complexation equilibrium [Ba(H2O)9]²⁺ + C5H7O2⁻ ⇌ [Ba(C5H7O2)(H2O)7]⁺ + 2 H2O in water, ligand, in any protonation state: acetylacetonate by r2SCAN-D4/SMD//B3LYP-D4 with no outer waters (remark: the same calculation in ωB97M-V/SMD missed its lab check; the method's mean absolute error on like measurements is 10.1 log units) -> log₁₀ K_bind (25 °C) 4.9
amorphous In-Ga-Zn oxide (In:Ga:Zn = 3:1:1), In atom (bonded to 4 O; 3.70 Å from the defect) at an O vacancy (charge +2; the missing O was bonded to 2 In and 2 Zn; nearest metals Zn at 2.2 Å, In at 2.5 Å, Zn at 2.6 Å, In at 2.7 Å and Zn at 3.6 Å) by DFT-r2SCAN (remark: such values missed their lab check, which had only other elements; a learned potential made the glass) -> ¹¹⁵In NQCC (C_Q) -144 MHz, quadrupole asymmetry parameter η 0.68
Ge–Si bond cleavage in GeHF2-SiH3 (a cluster model of SiGe) by HF in aqueous solution, adduct-free direct pathway, 1 M etchant, 3 added explicit waters by LC-ωPBE-D3(BJ)/SMD//B3LYP-D4 (remark: this method missed its lab check) -> relative free energy of the product complex (PC) at 25 °C, with the sum of the isolated reactants set to zero 6.9 kJ/mol
SiO2/Si(001) stack, Si atom (bonded to 1 O at 1.61 Å, 1 H at 1.70 Å and 2 Si at 2.29 Å; bonded to the added H; 1.0 Å into the Si from the interface) at a regular Si-Si bond with added H (charge +1; 0.1 Å into the Si from the interface) in a stack by HSE06 ΔSCF (remark: atoms' shifts narrowly missed their lab check; one small model of the interface; the passivant doesn't stay bonded at the defect; the named bond stays whole, and another breaks; the frozen core made Si's shifts 12% too large in test molecules) -> Si 2p binding energy minus its mean over interior atoms of the silicon without the defect 1.91 eV
w-GaN(0001) capacitor with IrO2-terminated SrIrO3(001) electrodes under short-circuit boundary conditions, d = 8 cation planes, cubic perovskite SrIrO3 strained onto the film lattice, single-domain state by spin-polarized r2SCAN+rVV10 on geometries relaxed without spin (remark: the same calculation in HSE06 missed its lab check; an electrode reconstructed; an interface reacted; sensitive to spin; in GaN, electron barriers came out too high and hole barriers too low) -> electron injection barrier at the electrode from which the polarization points away 1.11 eV, conduction-band offset from the electrode Fermi level (P toward the interface) 1.14 eV, hole Schottky barrier height with polarization pointing away from the interface 1.22 eV, hole barrier height for polarization directed toward the interface 1.19 eV
Sn interstitial in a-Hf41Si11N48, inserted into the largest voids, then relaxed, average over sites by PBEsol on r2SCAN geometries (remark: not checked against measurements; a learned potential made the glass) -> solution energy relative to bulk Sn 1.17 eV
pristine (0001) surface of hexagonal La2O3, ordered monolayer of the phosphonic acid C6H7O3P (R-PO(OH)2 → RPO3H* + H*, R = phenyl, H* on a surface anion), 4.99 × 10¹⁴ molecules/cm², 2 per cell by rev-vdW-DF2 (remark: protons moved, so the layer isn't quite the equation's product; includes a rearrangement of the surface) -> average number of bonds formed with the substrate 4.5 per molecule, mean d(O_mol–La_surf) 2.60 angstrom
O vacancy close to the o-HfO2(100)/a-SiO2 heterointerface, interface 2, 5.7 Å deep in orthorhombic HfO2, Hf coordination 3 by HISS (remark: one site in one model; a nearby site is lower; a lower state of another sort isn't counted; the same calculation in HSE06 missed its lab check) -> effective correlation energy U (negative for negative-U behavior), charge state +1 0.47 eV
amorphous ZnSnO3, reaction Zn-O + H2O → Zn-OH + H-O of one molecule with one Zn-O bond, at one 1.99 Å bond picked as typical, with the attacked Zn bonded to 4 O, and the leaving O to 4 Zn at angles of 90°, 109° and 113° to the bond by r2SCAN on r2SCAN+rVV10 geometries (remark: barely checked against measurements; a learned potential made the glass; other bonds change too; probably about 0.2 eV too low, to judge by coupled cluster on molecules; the search is unsure in glasses with a metal; includes the molecule's move from another atom, where it may react more easily) -> activation barrier ΔE‡ referenced to the molecule's most stable precursor state at the bond 2.01 eV
adsorbed SiH3SiH2SiH2 on CoSi(100) (mixed Co/Si termination, CH2CHCH2 precoverage 3.4 nm⁻²), 1.17 nm² of surface per periodic cell by rev-vdW-DF2 (remark: the layer rearranges into a higher form than its reference, and a lower one may exist) -> Bader charge on the adsorbate (net) 0.02 e, ΔΦ_ads 0.20 eV, highest adsorbate normal-mode frequency (harmonic approximation) 2120 cm-1
gas-phase channel e⁻ + AsH2[N(SiMe3)2] → AsH2⁺ + N(SiMe3)2 + 2 e⁻, hmds: bis(trimethylsilyl)amido by PBE0-D3(BJ)//ωB97X-D3(BJ) (remark: not checked against measurements) -> reaction threshold energy from thermochemistry at 0 K 12.33 eV
gaseous Ge(NH2), name: amidogermanium by binary-encounter-Bethe (BEB) theory on G0W0 levels//ωB97X-D3(BJ) (remark: not checked against measurements) -> total cross section for ionization by electron impact at 8 eV 0.304 Å², total cross section for ionization by electron impact at 10 eV 0.834 Å², total cross section for ionization by electron impact at 12 eV 1.54 Å², total cross section for ionization by electron impact at 15 eV 2.65 Å², total cross section for ionization by electron impact at 20 eV 4.18 Å², total cross section for ionization by electron impact at 30 eV 6.02 Å²
second transition state in the aqueous cleavage of the Si-C bond of SiF3-CH2Cl (a cluster model of a low-k film, as made or after a plasma) by acid hydrolysis with H3O⁺, 3 further explicit waters, etchant at 1 mol/L, associative path; at this point: Si-O forms, Si-C breaks and H transfer by B3LYP-D4/C-PCM -> r(Si–C_leaving) 2.122 angstrom, imaginary frequency magnitude 1244 cm-1, forming Si–O bond distance 3.093 angstrom, angle between the forming bond and the leaving-group bond 56 degrees
cubic Y2O3 [Ia-3], Sb on Y's site, on the Y site with 6 O neighbours at a mean 2.28 Å, net spin 1 μB at charge +1 and 0 μB at charge 0 by DFT-r2SCAN (remark: one charge is never the lowest (negative U); the host also self-traps holes; such barriers missed their lab check, and real ones can be far lower) -> classical h⁺ capture barrier (CCD curve crossing, q_initial = 0) 0.14 eV, ΔEb for h⁺ capture (Marcus), initial charge state 0 0.09 eV
Gd-doped tetragonal (P42/nmc) Hf0.5Zr0.5O2 with Gd on 12.5% of cation sites and compensating vacancies on 3.12% of O sites, in-plane cell vectors of the polar phase's (111) plane scaled by 0% biaxial strain, own orientation of lowest energy, one special quasi-random Hf14Zr14Gd4O62 cell by DFT-PBEsol (remark: the same calculation in r2SCAN+rVV10 missed its lab check; the tetragonal cell is distorted, and is tetragonal only on average; nearer to cubic than to tetragonal) -> relative energy with respect to the ferroelectric Pca2_1 film -20.6 meV per formula unit
aqueous conversion of [Sn(C2H3O2)(OH)(H2O)] (distorted trigonal pyramidal, singlet, ligand bound by 1 carboxyl O) to [Sn(C2H3O2)(OH)] (trigonal pyramidal, singlet, ligand bound by 2 carboxyl O), balanced by liquid water; ligand, in any protonation state: acetate by r2SCAN-D4/SMD//B3LYP-D4 with no outer waters (remark: not checked against measurements) -> ΔG° at 25 °C 4.6 kJ/mol
bare Ni(111), recoil ejection of Ni from the surface, kick along the outward normal to the Ni atom, which has 9 Ni-Ni bonds to the surface and is outermost, 0.62 nm² cell at 0 K, one trajectory after a recoil of 6.479 eV by r2SCAN molecular dynamics -> out-of-plane kinetic energy of the nickel atom at 12.95 fs 5.76 eV, out-of-plane kinetic energy of the nickel atom at 23.6 fs 5.01 eV, out-of-plane kinetic energy of the nickel atom at 37.53 fs 3.93 eV, out-of-plane kinetic energy of the nickel atom at 50.78 fs 2.93 eV, out-of-plane kinetic energy of the nickel atom at 69.83 fs 1.88 eV, out-of-plane kinetic energy of the nickel atom at 93.97 fs 1.13 eV
hydroxylated m-HfO2(001) with 7.6 bridging OH per nm², reaction O-H* + (O)2Zr(C5H5)(NMe2)* → (O)3Zr(C5H5)* + HNMe2 (later ligand exchange; following O-H* + ZrCp(NMe2)3 → O-Zr(C5H5)(NMe2)2* + HNMe2 and then O-H* + O-Zr(C5H5)(NMe2)2* → (O)2Zr(C5H5)(NMe2)* + HNMe2; the grafted Zr is bonded to three O of the surface), calculated in a cell of 1.06 square nanometers by transition-state theory on rev-vdW-DF2//r2SCAN+rVV10 (remark: r2SCAN+rVV10 missed its lab check on barriers; a higher saddle may lie on the way; the products lie above the transition state) -> common logarithm of the barrier-crossing rate coefficient in s⁻¹ at 100 °C 4.8, common logarithm of the barrier-crossing rate coefficient in s⁻¹ at 200 °C 6.6, common logarithm of the barrier-crossing rate coefficient in s⁻¹ at 300 °C 7.9, common logarithm of the barrier-crossing rate coefficient in s⁻¹ at 400 °C 8.7
hydroxylated rutile SnO2(110) with terminal OH groups at 4.7 per nm² and bridging OH groups at 4.7 per nm², S atom (in SH; bonded to H, and to Sn of the surface; accepting 2 H bonds from O, donating an H bond to O) of the adsorbed product of the step OH* + H2S → SH* + H2O, adsorbate coverage of 0.78 per nm² by r2SCAN+rVV10 (remark: the product may have lower forms) -> S-H bond distance 1.35 angstrom, bond length between adsorbate S and surface Sn 2.47 angstrom, shortest H-bond length H···A (accepted from O) 2.19 angstrom, H···O distance as donor D in D–H···O 2.11 angstrom, z coordinate relative to the highest non-hydrogen atom of the slab without adsorbate 0.6 angstrom
gas-phase ligand-exchange reaction Ti(N(CH3)2)4 + SiH2Cl2 → TiH(N(CH3)2)3 + SiHCl2N(CH3)2 by PW6B95-D3(BJ)//ωB97X-D3(BJ) (remark: not checked against measurements) -> enthalpy change from reactants to products at 298 K 18.5 kJ/mol
C_O near the a-SiO2/a-InGaZnO4 interface, a-InGaZnO4 side of interface 1, d = 1.7 Å by DFT-r2SCAN (remark: one site in one model; one charge is only metastable; the glass itself may hold the carrier; includes a wider rearrangement of the stack; an unsure charge correction; its depth differs with its charge; the same calculation in HSE06 missed its lab check) -> +6/+4 CTL referenced to the VBM of amorphous InGaZnO4 1.65 eV
uncovered (110) face of tantalum, F atom (in F4Mo; bonded to Mo, and to Ta of the surface; one of 4 alike) of reacted MoF6 (split into F4Mo (on Ta) and 2 × F (on Ta)), adsorbate coverage of 0.81 per nm² by r2SCAN on r2SCAN+rVV10 geometries (remark: other products may be lower) -> F Bader charge (ground state) -0.72 e, Q_Bader of F (final state, incl. core-hole charge) -0.05 e, extra electrons in the adsorbate's Bader volumes with the core hole relative to the ground state (overestimate of charge transfer) 0.60, initial-state F 1s CLS range over like atoms (max − min) 0.21 eV
4H-silicon carbide [P6_3mc], C-site F complexed with a Si-on-C antisite (FC–SiC), 4H polytype, charge 0, spin 1/2, on the quasi-cubic site of C and the quasi-cubic site of C, about C1 symmetry, nucleus: Si with 4 Si at 2.17 to 2.21 Å, part of the defect, 3.51 Å from the atom with the most spin by r2SCAN on HSE06 geometries (remark: the isotropic part lacks core polarization) -> A_iso(²⁹Si) -14.9 MHz, ²⁹Si dipolar hyperfine coupling T (A∥ = a_iso + 2T) -2.08 MHz
a 2-atom Mn cluster on TiN(111), with a full layer of NH in the places of the next N by r2SCAN+rVV10 (remark: an idealized termination; this method missed its lab check; reactions weren't searched for, so a lower one may exist) -> relative energy of the surface-bond-cleaving geometry versus the lowest-lying intact geometry -1.44 eV